First-principles data

We ran ωB97X-D3(BJ) on gaseous Pt(CO)3(py)⁻ (doublet, in loosely held pieces, anion of: tricarbonyl(pyridine)platinum) and found that its Hirshfeld atomic charge of Pt is -0.04 e and its Pt Hirshfeld spin population is 0.19.